First-principles data

formula & symmetry & theory & enthalpy of formation [eV atom⁻¹] \\
\hline
TiVC & I$\bar{4}$2d & r2SCAN+SOC & -0.67 \\